DFT results

tetragonal Ta4FeCo intermetallic (I422), neutral cobalt vacancy, 24 atoms per supercell, pure elements as reference by MACE-MPA-0 (machine-learned potential) -> defect formation enthalpy ΔH_f 2.51 eV